Within DFT (r2SCAN), CoPb2 (space group I4/mcm, No. 140) (non-spin-polarized) is found to have a ΔHf of 0.41 eV atom⁻¹.
Ni5O8 (space group R-3m, No. 166) was studied in r2SCAN+U, where its ΔHf equals -0.90 eV atom⁻¹.